First-principles data

Formula & Symmetry & System & Method & Average DOS within approximately ±0.4 eV of the Fermi level [states/eV per atom] & Spin polarization around the Fermi energy [%] & Maximum spin magnetic moment on a single atom [Bohr magnetons] \\
\hline
VSn4S3Se7 & P3m1 & In_{Sn} (site 2 of 4), 1 out of 12 & r²SCAN+D3(BJ) & 0.365 & 36.18 & 1.692 \\